Simulation summary

Compound, Symmetry, Case, Functional, Remark, Result
bare hexagonal La2O3(0001), -, "surface O atom (bonded to 4 La; 1.0 Å below the adsorbate-free surface's top heavy atom) beside the adsorbed product of the step SiMe3(NMe2) → SiMe3* + NMe2*, coverage 0.83 per nm²", r2SCAN+rVV10, the product may have lower forms, minimum O–La bond length 2.33 Å; O-La bond length (max) 2.48 Å
the reaction Ni(CO)4* → Ni(CO)3* + CO* on Al/Ni-terminated NiAl(110) precovered with 3.2 CH3 per nm², -, 0.94 nm² cell, harmonic transition-state theory on r2SCAN+rVV10//rev-vdW-DF2, "the same calculation in rev-vdW-DF2 missed its lab check on clean surfaces' barriers; may be too fast, as any rise to the separated fragments isn't counted", "log10 of the probability of reaction per impinging gas molecule at 300 °C, provided the layer does not block it 0.0"
free pair of neutral helium and scandium atoms, -, "lowest electronic state found, spin-unrestricted", scalar-relativistic r2SCAN, -, number of spin-up minus spin-down electrons with the atoms 0.25 Å apart 3; number of spin-up minus spin-down electrons with the atoms 0.3 Å apart 3; number of spin-up minus spin-down electrons with the atoms 0.35 Å apart 3; number of spin-up minus spin-down electrons with the atoms 0.4 Å apart 3; number of spin-up minus spin-down electrons with the atoms 0.45 Å apart 3; number of spin-up minus spin-down electrons with the atoms 0.5 Å apart 3
the reaction Co(CH3C(O)CHC(CH2)O)(acac)2* → Co(acac)2* + CH3C(O)CHC(CH2)O* on Si-terminated CoSi2(111), -, acac: acetylacetonate, optB88-vdW//rev-vdW-DF2, this method puts whole depositions too far uphill, energy of reaction with all species adsorbed separately -0.56 eV
α-quartz SiO2, -, "point defect F(i), charge 0, spin 1/2, about C1 symmetry, nucleus: Si with 4 O at 1.61 to 1.62 Å, 6.52 Å from the atom with the most spin", DD-PBE0 on HSE06 geometries, the isotropic part lacks core polarization, ²⁹Si isotropic hyperfine coupling constant -0.87 MHz; b(²⁹Si) (A∥ = a + 2b) -0.17 MHz
GaAs, "F-43m, no. 216", "under a constant hydrostatic pressure of 4 GPa, in tension along [111], other stresses relaxed, stress and strain counted from the hydrostatic state", DFT-r2SCAN, -, d(Ga–As) of the most stretched bond at tensile strain ε = 0% 2.415 Å; d(Ga–As) of the most stretched bond at tensile strain ε = 1% 2.428 Å; d(Ga–As) of the most stretched bond at tensile strain ε = 2.5% 2.448 Å; d(Ga–As) of the most stretched bond at tensile strain ε = 5% 2.487 Å; d(Ga–As) of the most stretched bond at tensile strain ε = 7.5% 2.531 Å; d(Ga–As) of the most stretched bond at tensile strain ε = 10% 2.582 Å
"amorphous Si3N4, surface groups: 4.3 NH2/nm² + 4.3 NH/nm²", -, "(cyclopentadienyl)tris(dimethylamido)hafnium adsorbed on a full inhibitor layer of acetic acid (bound by AcOH + NH2* → C2H3O2* + NH3; 4.3 per nm²), 1.16 nm² cell, gas at 10 Pa", transition-state theory on ωB97M-V//r2SCAN+rVV10, not checked against measurements; one patch of a glass that a learned potential made; the slab has a lower form; with estimated vibrations, "log10 of the equilibrium fractional coverage of the molecular (non-dissociated) precursor state at 250 °C, ignoring its reactions -6.5"
"Si(100)(2×1)-Cl, one Cl atop each dimer atom", -, "etch step Cl2(g) → Cl (held as an anion, near the surface but with no covalent bond to it) + Cl (on the site's own Si and its neighbour Ge), with the surface's Si-Ge (the named bond) parted (the first reaction of Cl2 near the Si-Ge dimer bond of (*Ge)2(*GeCl)SiCl; Ge in place of three of the site's Si neighbours), 1.18 nm² cell", transition-state theory on HSE06-D3(BJ)//r2SCAN+rVV10 with a ωB97M-V cluster correction, r2SCAN+rVV10 missed its lab check on barriers; another bond may react more easily, "log10 of the pseudo-first-order rate constant in s⁻¹ per free site, from the gas at 1 Torr and 25 °C -11.6; log10 of the pseudo-first-order rate constant in s⁻¹ per free site, from the gas at 1 Torr and 250 °C -5.5; log10 of the pseudo-first-order rate constant in s⁻¹ per free site, from the gas at 1 Torr and 600 °C -2.2; log10 of the rate constant (s⁻¹) from the adsorbed state at 25 °C -4.4; log10 of the rate constant (s⁻¹) from the adsorbed state at 250 °C 2.6"
free pair of neutral lithium and gallium atoms, -, "lowest electronic state found, positive if the Ga end is positive", scalar-relativistic r2SCAN, -, dipole moment μ at an interatomic distance of 2.2 Å -3.94 D
"InGaZnO4 (amorphous, quench rate = 3 K/ps)", -, "O atom (bonded to 1 In and 2 Ga at 1.82 to 2.22 Å), defect-free, quenched sample 8", HSE06 on r2SCAN geometries, such values missed their lab check; a learned potential made the glass, C_Q(¹⁷O) 5.22 MHz
a-In–Ga–Zn–O with cation ratio In:Ga:Zn = 10:1:1, -, "O atom (of a hydroxyl; neighbours In at 2.20 Å (which has 5 O), In at 2.22 Å (6 O), In at 2.25 Å (5 O); H at 0.971 Å; 0.97 Å from the defect) at interstitial H (charge -1; as a hydroxyl; nearest metals In at 2.4 Å, In at 2.5 Å, In at 2.5 Å, In at 2.6 Å and In at 3.1 Å)", LAK ΔSCF on r2SCAN geometries, "a learned potential made the glass; it may ionize in a larger cell; metals trap two of the electrons, and in HSE06 such forms are almost never as stable as charge +1; includes a lasting rearrangement of the glass; without the cell's charged background, about 0.2 eV higher per unit of positive charge", "O 1s chemical shift in binding energy, referenced to the average of all O sites in the defect-free film 2.33 eV"
bare TiN(100) slab, -, "reaction [C5H7O2]* + WF6 → F* + [C5H7O2]WF5* at a full inhibitor layer of acetylacetone (enol) (bound by Hacac → C5H7O2* + ½ H2; 3.4 per nm²), less one molecule per cell,, 1.78 nm² cell", rev-vdW-DF2//r2SCAN+rVV10, "not checked against measurements; from a constrained structure, not a true saddle; its electronic state is in doubt; the adsorbed precursor is ionized, so this holds only at about one per cell", activation energy from the adsorbed state 0.89 eV
the reaction C2H4* → 2 CH2* on Si-terminated IrSi(011) (axes b < a < c), -, -, RPBE//rev-vdW-DF2, not checked against measurements, energy of reaction with all species adsorbed separately 0.37 eV
"aqueous conversion of [Ga(C2H3N3)(OH)(H2O)4]²⁺ (octahedral, singlet, ligand bound by 1 ring N, protonated at ring N) to [Ga(C2H3N3)(OH)(H2O)3]²⁺ (trigonal bipyramidal, singlet, ligand bound by 1 ring N, protonated at ring N)", -, "balanced by liquid water; ligand, in any protonation state: 1,2,3-triazole", r2SCAN-D4/SMD//B3LYP-D4 with no outer waters, not checked against measurements, Gibbs energy change under standard-state conditions at 25 °C 20.3 kJ/mol
elementary step *N(CH3)2 + *HCOOH → *HN(CH3)2 + *HCOO on the Mo(321) surface, -, -, harmonic transition-state theory on r2SCAN+rVV10//rev-vdW-DF2, the same calculation in rev-vdW-DF2 missed its lab check on barriers, "log10(kf/s⁻¹) at 200 °C, per site at unit coverages 2.9; log10(kf/s⁻¹) at 300 °C, per site at unit coverages 4.5; log10(kf/s⁻¹) at 400 °C, per site at unit coverages 5.7; log10(k_rev/s⁻¹) at 300 °C, per site at unit coverages 3.1"
NH3-mediated water attack that cleaves the Si–O bond of Si(CH3)3-OSiH3 (a molecular model of a low-κ organosilicate) in aqueous solution, -, "3 further explicit waters, etchant at 1 mol/L, direct path with no adduct", ωB97M-V/SMD//B3LYP-D4, this method missed its lab check, ΔG‡ component at 25 °C from the electronic energy in vacuum 39.5 kJ/mol; continuum solvation term of the activation Gibbs energy ΔG‡ at 25 °C -4.8 kJ/mol; zero-point energy contribution to the Gibbs free energy of activation at 25 °C 2.8 kJ/mol; thermal contribution to the activation enthalpy (excluding zero-point energy) at 25 °C -1.0 kJ/mol; entropic barrier −TΔS‡ at 25 °C 56.9 kJ/mol
gaseous YS, -, name: yttrium monosulfide, ωB97X-D3(BJ), -, vibrational zero-point energy 0.033 eV; vibrational constant ωe 531 cm-1
oxygen vacancy (V_O) in amorphous indium zinc oxide with In:Zn = 1:3, -, "153-atom sample no. 3, Fermi level at the conduction band minimum, against ½O2", HISS, a learned potential made the glass; not checked against measurements, "ΔEf of the most stable configuration among the sites, q = +2 2.45 eV; ΔEf of the most stable configuration among the sites, q = 0 2.71 eV"
a-GaZnO (Ga:Zn = 5:1), -, "Ga atom (bonded to 4 O; 3.75 Å from the defect) at an O vacancy (charge 0; the missing O was bonded to 3 Ga; nearest metals Ga at 1.5 Å, Ga at 1.6 Å, Ga at 2.2 Å, Ga at 3.4 Å and Ga at 3.7 Å)", DFT-r2SCAN, such values missed their lab check; a learned potential made the glass, NQCC C_Q for Ga-71 26.7 MHz; η (EFG) 0.39
GaN, "P6_3mc, no. 186", "ordered substitutional alloy with Sc occupying 1/2 of the Ga sites, wurtzite structure, neutral GaScN2 cell of symmetry P3m1, Sc fills whole (0001) planes", RPBE, -, mean a-axis lattice parameter in terms of the host cell 3.413 Å; mean c lattice constant per host cell 5.355 Å
C14 MgIr2, -, r2SCAN structure, LAK, -, Fermi velocity averaged over the Fermi surface 4.55 ×10⁵ m/s
monoclinic ZrO2, P21/c, "Re on Zr's site, net spin 2 μB at charge -1 and 1 μB at charge -2, in a metastable form at charge -1", DFT-r2SCAN, one charge is never the lowest (negative U); the spin is unsure; the host also self-traps holes; such values missed their lab check, emission bandwidth at 0 K for hole capture by a center of charge -2 0.45 eV
a free-standing (100) film of 6 cation layers cut from polar orthorhombic (Pca21) HfO2, -, "polar axis c, with 2 H2O taken up on each face per 25 Å² cell", r2SCAN+rVV10, not checked against measurements; sensitive to the arrangement of H; the k-mesh can miss a band edge, "electron affinity E_vac − EC (bulk EC, avg. of both faces) 1.25 eV"
the gas-phase dissociative electron attachment e⁻ + WCl5 → WCl4⁻ + Cl, -, -, CCSD(T)//ωB97X-D3(BJ), not checked against measurements; a large triples correction, thermochemical threshold Eth(0 K) 0.47 eV
Al3Sc, "Pm-3m, no. 221", "free-standing (100) nanofilm (thickness 0.61 nm), 3 atomic layers, both faces Al-terminated, with 6 H atoms/nm² adsorbed in an ordered layer on the top face, 300 K, current along [011]", DFT-r2SCAN, not checked against measurements, ballistic-limit G/W 5.43 G₀/nm; Sharvin conductance per unit area 0.687 ×10¹⁵ S/m²; (G_bal/A)/(G_bal/A)_bulk 1.20; ratio of electrical conductivity to that of the bulk for a common constant relaxation time 0.972; ballistic conductance normalized to the clean-film value in the same crystallographic direction 1.00
BN, F-43m, "C on B's site next to interstitial H, in its lowest form at each charge", DFT-HSE06, not checked against measurements, "Ω_rel at q = 0 4.8 Å³; strain derivative of the formation energy in charge state 0 under tensile biaxial strain in the (001) plane -188 meV/%; lowest slope of formation energy vs. tensile strain among defect orientations, uniaxial stress along [110], charge 0 -223 meV/%; strain derivative of the defect formation energy for uniaxial stress along [110] (tensile strain positive), charge state 0, maximum over defect orientations 33 meV/%"
non-crystalline SiBCN with 8 atom % H (represented by Si28B24N54C8H10), -, "reaction B-N + H2O → B-OH + H-N of one molecule with one B-N bond, at one 1.45 Å bond picked for a low transition state, with the attacked B bonded to 3 N, and the leaving N to 1 H and 2 B at angles of 104° and 118° to the bond", rev-vdW-DF2 on r2SCAN+rVV10 geometries, "barely checked against measurements; the glass is a bond-switching model; other bonds change too; this glass's gap and easiest reactions may be those of defects; probably about 0.2 eV too low, to judge by coupled cluster on molecules; includes the molecule's move from another atom, where it may react more easily; the attacked bond doesn't fully break", ΔE‡ relative to the molecule's lowest minimum beside the bond 0.80 eV
Zr5Al3, I4/mcm, -, RPBE//rev-vdW-DF2, only collinear orders in a small cell were searched, net magnetic moment per f.u. 1.72 μB; largest site-resolved magnetic moment 0.36 μB
F_Mo defect 1.2 Å beneath the Si-terminated hexagonal MoSi2(10-11) surface, -, F relaxes off the site, rev-vdW-DF2, "metastable, as the impurity lies lower away from the site", perpendicular height of fluorine measured from the outermost atoms of the clean surface 0.31 Å; off-site relaxation distance of fluorine 2.13 Å; minimum F–Si interatomic distance 1.68 Å; Bader charge on F -0.88 e; largest shift in a host atom's position 0.89 Å
gaseous TiF4, -, name: titanium tetrafluoride, B2GP-PLYP-D3(BJ)//ωB97X-D3(BJ), -, vertical ionisation energy (VIE) 15.38 eV
initially bare amorphous Al2O3 surface after substitution of 2 F for each of 9.9 O atoms per nm², -, "reaction O(surface) + F2(g) → 2 F(surface) + 1/2 O2(g), 1.11 nm² cell", rev-vdW-DF2//r2SCAN+rVV10, "not checked against measurements; a rebuilt layer, which a real surface needn't reach; one patch of a glass that a learned potential made; the slab may be too thin", mean reaction energy between zero coverage and this coverage -4.66 eV
the gas-phase reaction BiH2(NHtBu) → BiH2(NH2) + Me2C=CH2, -, -, transition-state theory on ωB97M(2)//PBE0-D3(BJ), not checked against measurements, log10 k∞ (s⁻¹) at 200 °C -15.4; log10 k∞ (s⁻¹) at 300 °C -10.4; log10 k∞ (s⁻¹) at 400 °C -6.8